Simulation summary

Cd3Te2Se (space group Cc) | r²SCAN+rVV10 | mean Bader charge (Cd): 0.68 e | mean Bader charge (Te): -0.61 e | mean Bader charge (Se): -0.81 e
Ca₃Co₂Sn₇ (space group No. 65) | DFT-r2SCAN | mean Bader charge (Ca): 1.37 e | mean Bader charge (Co): -0.58 e | mean Bader charge (Sn): -0.42 e
PrPt (space group No. 62) | DFT-r2SCAN | mean Bader charge (Pr): 1.54 e | mean Bader charge (Pt): -1.54 e
CsCmO₃ (space group No. 221) | DFT-r2SCAN | mean Bader charge (Cs): 0.83 e | mean Bader charge (Cm): 2.35 e | mean Bader charge (O): -1.06 e
La₃GdO₄Br₄ (space group No. 99) | DFT-r2SCAN | mean Bader charge (La): 2.10 e | mean Bader charge (Gd): 2.14 e | mean Bader charge (O): -1.35 e | mean Bader charge (Br): -0.76 e
Na₂Sn(PO₄)₂ (space group No. 147) | DFT-r2SCAN | mean Bader charge (Na): 0.91 e | mean Bader charge (Sn): 2.74 e | mean Bader charge (P): 3.88 e | mean Bader charge (O): -1.54 e
Am(CO₃)F (space group No. 189) | DFT-r2SCAN | mean Bader charge (Am): 2.30 e | mean Bader charge (C): 2.39 e | mean Bader charge (O): -1.31 e | mean Bader charge (F): -0.78 e
BiZnO3 (space group P-1) | DFT-r2SCAN | mean Bader charge (Bi): 2.23 e | mean Bader charge (Zn): 1.36 e | mean Bader charge (O): -1.20 e
Cs₂UF₈ (space group No. 44) | DFT-r2SCAN | mean Bader charge (Cs): 0.95 e | mean Bader charge (U): 3.37 e | mean Bader charge (F): -0.66 e
TbNiGe₃ (space group No. 65) | DFT-r2SCAN | mean Bader charge (Tb): 1.57 e | mean Bader charge (Ni): -0.53 e | mean Bader charge (Ge): -0.35 e
ThMgGe₂ (space group No. 139) | DFT-r2SCAN | mean Bader charge (Th): 1.71 e | mean Bader charge (Mg): 1.50 e | mean Bader charge (Ge): -1.60 e
Sc2IrIn8 (space group P4/mmm) | DFT-r2SCAN | mean Bader charge (Sc): 1.39 e | mean Bader charge (Ir): -1.36 e | mean Bader charge (In): -0.18 e
HfMn₄Ni₁₅ (space group No. 123) | DFT-r2SCAN | mean Bader charge (Hf): 1.58 e | mean Bader charge (Mn): 0.68 e | mean Bader charge (Ni): -0.29 e
Rb2PbRhCl8 (space group P-1) | r²SCAN+rVV10 | mean Bader charge (Rb): 0.87 e | mean Bader charge (Pb): 1.45 e | mean Bader charge (Rh): 1.06 e | mean Bader charge (Cl): -0.53 e
Ni₈PtB₂ (space group No. 12) | DFT-r2SCAN | mean Bader charge (Ni): 0.14 e | mean Bader charge (Pt): -0.67 e | mean Bader charge (B): -0.23 e
Y₄AuTeSe₂ (space group No. 10) | r²SCAN+rVV10 | mean Bader charge (Y): 1.73 e | mean Bader charge (Au): -2.21 e | mean Bader charge (Te): -1.53 e | mean Bader charge (Se): -1.58 e
Y3AuGa3Ge2 (space group P-62m) | DFT-r2SCAN | mean Bader charge (Y): 1.61 e | mean Bader charge (Au): -1.39 e | mean Bader charge (Ga): -0.15 e | mean Bader charge (Ge): -1.49 e
IrCu₂Zn₈ (space group No. 71) | DFT-r2SCAN | mean Bader charge (Ir): -1.14 e | mean Bader charge (Cu): -0.31 e | mean Bader charge (Zn): 0.22 e
Y₅HfIr₆ (space group No. 65) | DFT-r2SCAN | mean Bader charge (Y): 1.69 e | mean Bader charge (Hf): 1.80 e | mean Bader charge (Ir): -1.71 e
Sc3Co4Al (space group Pmmm) | DFT-r2SCAN | mean Bader charge (Sc): 1.42 e | mean Bader charge (Co): -1.40 e | mean Bader charge (Al): 1.33 e
Ba4GaI2Br (space group P2/m) | r²SCAN+rVV10 | mean Bader charge (Ba): 1.20 e | mean Bader charge (Ga): -2.01 e | mean Bader charge (I): -0.93 e | mean Bader charge (Br): -0.95 e
FrNaH2 (space group P4/nmm) | DFT-r2SCAN | mean Bader charge (Fr): 0.75 e | mean Bader charge (Na): 0.83 e | mean Bader charge (H): -0.79 e
Pd₂Pt₆Cu (space group No. 187) | DFT-r2SCAN | mean Bader charge (Pd): 0.09 e | mean Bader charge (Pt): -0.09 e | mean Bader charge (Cu): 0.36 e
ScPt₂In₇ (space group No. 139) | DFT-r2SCAN | mean Bader charge (Sc): 1.39 e | mean Bader charge (Pt): -1.35 e | mean Bader charge (In): 0.19 e